Calculated properties

crystal; space group; functional; remark; electronic contribution to the thermal conductivity at 300 K (Wiedemann–Franz law) [W/m·K]; ratio of bulk to shear moduli (K/G); P-wave velocity VP [km/s]; shear wave velocity [km/s]; mean sound speed [km/s]; Debye temperature (ΘD) [K]; amorphous limit of the lattice thermal conductivity [W/m·K]
Ag₈CaZn₄; I4/mmm; DFT (r2SCAN); metallic, and in good metals electrons carry most of the heat; 88; 3.38; 3.85; 1.77; 2.00; 230; 0.61